Simulation summary

LiSbSe2 (R-3m, rhombohedral) was studied in SevenNet-0 (machine-learned potential), where its lowest zone-centre optic mode frequency (negative when imaginary) equals -33.41 cm-1.
SrAuAs (P63/mmc) (+1.5% biaxial strain in the (10-10) plane) was studied in vdW-DF-C09, where its lowest zone-centre optic mode frequency (negative when imaginary) equals 46.19 cm-1.
Within SevenNet-0 (machine-learned potential), NbTaNa2O6 (R3, rhombohedral) is found to have a lowest zone-centre optic mode frequency (negative when imaginary) of 72.79 cm-1.
InGaTe2 (I4/mcm) (+2.4% uniaxial strain along [001]) was studied in DFT (PBE), where its lowest zone-centre optic mode frequency (negative when imaginary) equals -51.33 cm-1.
InGaAsSb (R3m, rhombohedral) (uniaxially strained by +4.5% along [0001], zero transverse strain) was studied in SevenNet-0 (machine-learned potential), where its lowest zone-centre optic mode frequency (negative when imaginary) equals 49.89 cm-1.
ordered In0.8Al0.2P (R3m, rhombohedral) was studied in PET-OMat-S (machine-learned potential), where its lowest zone-centre optic mode frequency (negative when imaginary) equals 39.92 cm-1.
Within DFT (PBEsol), ordered ZnS0.5Se0.5 (P-4m2, tetragonal) (-1.5% strain applied along the [100] axis) is found to have a lowest zone-centre optic mode frequency (negative when imaginary) of 69.02 cm-1.
zincblende ZnO (shear strain of +3.6% between the [001] and [110] directions) was studied in DFT-LDA, where its lowest zone-centre optic mode frequency (negative when imaginary) equals 398.4 cm-1.
Pb2SSe (R-3m) was studied in PET-MAD-S 1.6 (machine-learned potential), where its lowest zone-centre optic mode frequency (negative when imaginary) equals 45.81 cm-1.
PbInS2 (P4/mmm, tetragonal) was studied in MACE-MPA-0 (machine-learned potential), where its lowest zone-centre optic mode frequency (negative when imaginary) equals 24.97 cm-1.
Within DFT (PBEsol), BiLi2SbF12 (P-1, triclinic) is found to have a lowest zone-centre optic mode frequency (negative when imaginary) of 66.44 cm-1.
Within DFT (PBEsol), MoPbO5 (Amm2, orthorhombic) is found to have a lowest zone-centre optic mode frequency (negative when imaginary) of -310.9 cm-1.